r²SCAN gives Er2O2(CN2) in P-3m1 (remark: 4f moments left out) a magnetization M of 0.00 μB per atom.